Rb2TeO4 [I4/mmm], neutral O vacancy (next to 1 Te), 35-atom cell by r²SCAN+rVV10 -> calculated largest energy gap near the Fermi level 2.520 eV, calculated HOMO-LUMO gap 2.520 eV
Cs2Sr2AsSb [P4mm], neutral Sr interstitial, 24-atom cell by AM05 -> calculated largest energy gap near the Fermi level 0.731 eV, calculated HOMO-LUMO gap 0.260 eV
AlGa3N3P [Pm], Zn atom occupying a Ga lattice site (site 1 of 3), 1 in 12 by HSE06 hybrid DFT -> calculated largest energy gap near the Fermi level 0.407 eV, calculated HOMO-LUMO gap 0.000 eV
Ga2S2Se [I4_1md], Hg atom occupying a Ga lattice site, 1 in 12 by HSE06 hybrid DFT -> calculated largest energy gap near the Fermi level 2.657 eV, calculated HOMO-LUMO gap 0.110 eV, M_tot per cell 1 μ_B, highest spin moment of any atom 0.379 μ_B
AlIn4Sb5 [I-4], neutral native In interstitial, 40-atom cell by r2SCAN meta-GGA -> calculated largest energy gap near the Fermi level 0.526 eV, calculated HOMO-LUMO gap 0.000 eV
Zn7Se6Te [Imm2] by HISS+SOC -> calculated largest energy gap near the Fermi level 2.279 eV, calculated HOMO-LUMO gap 2.279 eV
Al6P3As2Sb [Cm] by r²SCAN+D3(BJ)-ATM -> calculated largest energy gap near the Fermi level 1.129 eV, calculated HOMO-LUMO gap 1.129 eV
AlBNP [R3m], Zn substituting for Al, 1 in 13 by r²SCAN+D3(BJ) -> calculated largest energy gap near the Fermi level 1.028 eV, calculated HOMO-LUMO gap 0.000 eV